Calculated properties

Calculations on rhombohedral graphite (C) [R-3m] with BEEF-vdW (remark: doubtful: it relaxed to a cell whose proportions differ from the given one's by over 8%) yield a calculated bandgap energy of 0.00 eV. When C (diamond, Fd-3m) is measured, the band gap is 5.5 eV (bulk).